DFT results

crystal	functional	remark	result
NiGa contact to diamond (111)	r2SCAN with HSE06 band edges	this method failed its lab check	n-type barrier height 4.50 eV; p-type barrier height 0.80 eV
MoIr contact to 6H-SiC (000-1)	r2SCAN meta-GGA	-	energy per unit interface area 1.31 J/m^2
Sr contact to CdTe (001)	r2SCAN with HSE06 band edges	this method failed a lab check: a barrier's change between two contacts on one III–V crystal; this method failed a lab check: a barrier's change between two nitrides or other such compounds on Si or Ge	n-type barrier height -0.47 eV; p-type barrier height 1.71 eV
P4/nmm ThOTe (001)/P6_3mc CdS (10-10) heterojunction	r2SCAN+rVV10 with HSE06 band edges	-	VBO (ThOTe relative to CdS) 1.10 eV; CBO (ThOTe relative to CdS) -0.55 eV